DFT results

At the DFT (r2SCAN) level, orthorhombic Ce$_{3}$CrN$_{6}$ (Cmc2$_{1}$) shows a main component V$_{zz}$ of the EFG tensor at Cr of -5.10 ×10²¹ V/m², a η$_{Q}$(Cr) of 0.35, a magnitude of e²qQ/h at the Cr site of 18.5 MHz and a highest Cr NQR frequency of 9.44 MHz.

At the DFT (r2SCAN) level, cubic CrMnMoV (F$\bar{4}$3m) shows an average V Bader charge of 0.75 e, an average Mo Bader charge of -0.31 e, an average Cr Bader charge of -0.01 e and an average Mn Bader charge of -0.43 e.

According to DFT (r2SCAN), monoclinic Ga$_{9}$Pd$_{3}$Sr$_{2}$ (C2/c) has a V/N of 18 Å3/atom.

At the DFT (r2SCAN) level, Pd3Pt2Ag (P4/mmm) shows a size of the spin moment per palladium atom with spin-orbit interaction included of 0.09 μ_B, a size of the spin moment per platinum atom with spin-orbit interaction included of 0.13 μ_B and a total spin magnetic moment with spin-orbit coupling of 0.53 μB per formula unit.

At the DFT (r2SCAN) level, hexagonal BCo$_{4}$Tm (P6/mmm) shows a ΔH$_{f}$ of -0.3 eV per atom.

According to DFT (r2SCAN), Au3InAl (P21/m) has a mean ε2 over 800–2500 nm (interband only, no Drude term) of 60.

According to DFT (r2SCAN), monoclinic BiNa$_{5}$O$_{5}$ (C2/m) has a ΔE$_{hull}$ of 0.0 meV per atom, a cohesive energy (E$_{coh}$) of 3.50 eV per atom, a D$_{calc}$ of 4.44 g/cm3 and a DFT+SOC formation energy of -1.467 eV per atom.

According to DFT (r2SCAN), tetragonal Hf$_{2}$MgSn (P4/mmm) has a modulus of elasticity in shear of 55.7 GPa, a Young's modulus E of 140 GPa, a Poisson's ratio σ of 0.26, a D$_{calc}$ of 9.82 g/cm3, a bulk modulus B of 97.2 GPa and an A$_{U}$ of 0.84.